Calculated properties

1. amorphous InGaZnO_x (In/Ga/Zn molar ratio 1/4/1), In atom (bonded to 6 O; to 5 O without the defect; 2.58 Å from the defect) at interstitial H (charge -1; as a hydroxyl; nearest metals Ga at 2.4 Å, Ga at 2.4 Å, Ga at 2.5 Å, In at 2.6 Å and Ga at 2.8 Å): LAK on r2SCAN geometries (remark: such values missed their lab check, which had only other elements; a learned potential made the glass; metals trap two of the electrons, and in HSE06 such forms are almost never as stable as charge +1; includes a lasting rearrangement of the glass) QCC C_Q for In-115 183 MHz
2. TiN(111), with a full layer of NH in the places of the next N, reaction N-H* + TiI4 → N-TiI3* + HI (first ligand exchange), 0.93 nm² cell: RPBE//r2SCAN+rVV10 (remark: not checked against measurements) ΔE_rxn from the separated reactants to the separated products 0.88 eV, reaction energy for the lowest-energy site found, between separated reactants and separated products 0.19 eV
3. quartz (SiO₂) (P3₂21), F at an interstitial site next to substitutional Ge on the Si site (Fᵢ–Ge_Si), ground-state structure at each charge state q: r2SCAN (remark: the supercell may bias an open shell's anisotropy; not checked against measurements) slope of the defect formation energy versus biaxial strain in the (001) plane (tensile positive) for charge state 0 -34 meV/%, minimum ∂E_form/∂ε over orientations, uniaxial tension along [100] with lateral relaxation, charge state 0 -14 meV/%, highest slope of formation energy vs. tensile strain among defect orientations, uniaxial stress along [100], charge 0 -14 meV/%
4. F on Sb's site in free-standing monolayer antimonene (buckled honeycomb): r2SCAN+rVV10 most stable charge state for EF at midgap 0.00 e
5. fluorinated rutile GeO2(110), with 5.6 terminal F and 5.6 bridging F per nm², recoil ejection of O from the surface, O recoil perpendicular to and away from the surface, site 1.85 Å below the outermost atom, 3 O–Ge surface bonds, cell area 1.07 nm², 0 K: PBEsol on r2SCAN geometries (remark: not checked against measurements) vertical dissociation energy for removing a neutral oxygen atom at fixed geometry 7.82 eV
6. amorphous Ga-Zn oxide (Ga:Zn = 1:2), Ga atom (with a share of the trapped electrons; neighbours O at 1.86, 1.87 and 1.99 Å; nearest metal Zn at 2.44 Å; 2.39 Å from the defect) at interstitial H (charge -1; as a hydroxyl; nearest metals Ga at 2.4 Å, Zn at 2.5 Å, Zn at 2.5 Å, Zn at 2.7 Å and Zn at 2.7 Å): r2SCAN (remark: not checked against measurements; a learned potential made the glass; metals trap two of the electrons, and in HSE06 such forms are almost never as stable as charge +1; includes a lasting rearrangement of the glass; without the cell's charged background, about 0.2 eV higher per unit of positive charge; with the core hole its sign may differ) initial-state Ga 1s core-level binding energy shift relative to the Ga average in the defect-free film -0.18 eV, Ga 1s binding energy shift in the initial-state approximation, relative to the same atom without the defect 0.59 eV
7. one sulfur atom introduced into the amorphous Ta₃₆Si₁₄N₅₀ structure, averaged over structural models, excluding tunneling: RPBE + harmonic transition-state theory on rescaled r2SCAN geometries and vibrations (remark: not checked against measurements; a cell of the glass isn't fully settled; the settled glass's own saddles weren't calculated, which makes the barrier unsure; a most stable site has a host atom moved to another place, and a lower one may have been missed; mostly host atoms move at a saddle, so the prefactor is poor; leaves out a cell with no converged saddle; for H in metallic glasses such barriers are mostly above the measured ones; a learned potential made the glass; may be off by several orders of magnitude) log₁₀ D (D in m²/s) at 25 °C -65.9, log₁₀ D (D in m²/s) at 100 °C -54.0, log₁₀ D (D in m²/s) at 400 °C -33.0
8. zinc blende GaAs, antisite Ga on the As sublattice next to substitutional B on the Ga site (Ga_As–B_Ga), charge -1, spin 1/2, about Cs symmetry, nucleus: Ga with 1 B at 2.12 Å and 3 Ga at 2.43 to 2.54 Å, part of the defect and with the most spin: r2SCAN on HSE06 geometries (remark: the isotropic part lacks core polarization; in a test radical the isotropic part was over 25% off the all-electron value) isotropic hf interaction constant a of ⁶⁹Ga -58.9 MHz, axial hyperfine coupling constant b of ⁶⁹Ga (with A∥ = a + 2b) 68.2 MHz
9. 4H-SiC, substitutional vanadium on the Si site next to antisite Si on the C sublattice, 4H polytype, charge state +3, point group Cs: HSE06 at r2SCAN's lattice d_min(Si–C) at the defect 1.765 angstrom
10. YAG (Al₅Y₃O₁₂), substitutional Gd on the Y site (Gd_Y): DD-RSH-CAM dNN(Gd–O) at q = 0 2.34 angstrom, off-center displacement of Gd (charge state 0) 0.00 angstrom
11. gaseous Ge(OEt)2, name: diethoxogermanium: binary-encounter-Bethe (BEB) theory on G0W0 levels//ωB97X-D3(BJ) (remark: not checked against measurements) total electron ionization cross section at 10 eV 0.0329 Å², total electron ionization cross section at 12 eV 0.637 Å², total electron ionization cross section at 15 eV 2.42 Å², total electron ionization cross section at 20 eV 6.49 Å², total electron ionization cross section at 30 eV 12.5 Å², total electron ionization cross section at 50 eV 17.6 Å²
12. HCOOH on hydroxylated rutile SnO₂ (110) with 4.7 on-top OH and 4.7 bridging OH groups per nm², molecular adsorbate, areal density 0.78 nm⁻²: RPBE-D3//r2SCAN+rVV10 (remark: not checked against measurements; depends on the slab's thickness) E_slab+ads − E_slab − E_ads,free -0.52 eV
13. Zn substituting for Hf near the a-HfO₂/a-In₃GaZn₂O₈ interface, layer: amorphous HfO₂, distance from interface 2: 2.5 Å, bonded atoms: 7 O: r2SCAN (remark: one site in one model; includes a wider rearrangement of the stack; involves a charge at which the stack's own anions bond to each other; the same calculation in HSE06 missed its lab check) thermodynamic transition level ε(0/-2) relative to the valence band maximum of amorphous In₃GaZn₂O₈ 0.61 eV
14. isolated Ge atom dissolved in a-SiOₓ of composition x = 1.5, EF = E_CBM − Eg/2: PBEsol on r2SCAN geometries (remark: not checked against measurements; the glass is a bond-switching model; no lower charge was tried) energetically favored charge state 0.00 e
15. the reaction Pt(CH3)3Cp(g) + 23/2 O2(g) → Pt(s) + 8 CO2(g) + 7 H2O(g): CCSD(T) with measured sublimation enthalpies ΔHr at 298 K -52.34 eV
16. diamond cubic Si (Fd-3m), Na at an interstitial site next to substitutional C (Naᵢ–C_Si), total magnetization (μB): 1 for q = 0, 0 for q = -1: HSE06 (remark: one charge is never the lowest (negative U); the pair isn't bound at some charges; such values missed their lab check) relaxation energy in charge state 0, from the equilibrium geometry of charge state -1 0.20 eV, S (q = 0, from the q = -1 geometry) 15, ħΩ (charge 0, 0/-1 configuration coordinate) 13 meV, relaxation energy in charge state -1, from the equilibrium geometry of charge state 0 0.19 eV, S (q = -1, from the q = 0 geometry) 15, ħΩ (charge -1, 0/-1 configuration coordinate) 13 meV
17. excess Zn atom in non-crystalline Ru₇₂B₂₈, optimized from starting points in the largest free-volume pockets, avg. over sites: PBEsol on r2SCAN geometries (remark: the same calculation in r2SCAN missed its lab check; a learned potential made the glass; some hops end in hardly any well; single hops understate the barrier to diffusion) energy barrier of the most facile single hop 1.52 eV
18. Si₂N₂O (amorphous), reaction Si-O + CH3OH → Si-OCH3 + H-O of one molecule with one Si-O bond, at one Si–O–Si linkage of 122°, 1.63 Å breaking bond selected for a low-energy saddle point, target Si bonded to 3 O and 1 N, leaving O to 2 Si: r2SCAN+rVV10 (remark: this method missed its lab check on reaction energies; a learned potential made the glass; the attacked bond doesn't fully break) reaction free energy (25 °C, 1 bar of each gas) 0.10 eV, reaction free energy (400 °C, 1 bar of each gas) 0.82 eV, reaction free energy (900 °C, 1 bar of each gas) 1.74 eV
19. V_O near the Al₂O₃/GaAs(001) interface (Ga-terminated GaAs), 1.3 Å into the amorphous Al2O3 from interface 2, the lower cation-terminated (001) face of GaAs against Al2O3, at a site bonded to 2 Al + 1 Ga: HSE06 (remark: one site in one model; this method missed its lab check) vertical charge transition level above the GaAs VBM (charge +1 → 0) 1.46 eV, E_relax after vertical transition (+1 → 0) 0.73 eV, vertical charge transition level above the GaAs VBM (charge 0 → +1) -0.08 eV, E_relax after vertical transition (0 → +1) 0.81 eV, ΔQ between the relaxed geometries of charge states +1 and 0 5.7 amu^½ Å
20. the aqueous oxidation of the Si-B bond of SiH2(OH)-BH3⁻ (a cluster model of boron-doped silicon) by H2O2 with HF, 3 further explicit waters, etchant at 1 mol/L, its parts already together, one-step oxidation: r2SCAN-D4/SMD//B3LYP-D4 (remark: this method missed its lab check; the change with temperature is unreliable; another of the molecules may react from a side branch more easily; B3LYP-D4 and ωB97M-V disagree, so the saddle may be misplaced) log10(k_Eyring/s⁻¹) per bond at 80 °C with 1 mol/L pre-associated etchant 1.5
21. scandium and vanadium co-doped Hf₀.₅Zr₀.₅O₂, monoclinic P21/c polymorph, 9.38% and 9.38% of cation sites respectively, fully relaxed, single Hf₁₃Zr₁₃Sc₃V₃O₆₄ SQS: r2SCAN+rVV10 mean Bader charge on Sc atoms 2.12 e, mean Bader charge on Hf atoms 2.72 e, mean Bader charge on Zr atoms 2.68 e, mean Bader charge on V atoms 2.36 e, mean Bader charge on O atoms -1.31 e
22. InGaZnO₄ (amorphous), reaction Ga-O + HBr → Ga-Br + H-O of one molecule with one Ga-O bond, site: 1.89 Å Ga–O bond (typical), attacked Ga CN 5 (O), leaving O with 2 Ga, 1 Zn and 1 In neighbours at 97°, 99° and 136° to the bond: r2SCAN+rVV10 (remark: this method missed its lab check on reaction energies; a learned potential made the glass; other bonds change too; the search is unsure in glasses with a metal; the molecule falls apart with no barrier; the attacked bond doesn't fully break; includes a lasting rearrangement of the glass) reaction free energy (25 °C, 1 bar of each gas) 1.57 eV, reaction free energy (400 °C, 1 bar of each gas) 2.19 eV, reaction free energy (900 °C, 1 bar of each gas) 3.01 eV
23. bilayer of ZrSSe (S-Zr-Se from the bottom) in AbC BcA stacking, stacking sequence read from the bottom up, capital letters denote anions: optB86b-vdW (remark: not checked against measurements; sensitive to the choice of valence shells) energy difference ΔE from the AbC AbC configuration 30.49 meV per unit cell, vdW gap d_vdW (atomic plane to atomic plane) 3.120 angstrom
24. zinc blende ZnS (F-43m), substitutional Sn on the S site (Sn_S): r2SCAN QTAIM charge of the Sn atom with the defect in the +4 charge state 1.06 e, QTAIM charge of the Sn atom with the defect in the 0 charge state -0.12 e, QTAIM charge of the Sn atom with the defect in the -1 charge state -0.27 e, QTAIM charge of the Sn atom with the defect in the -2 charge state -0.37 e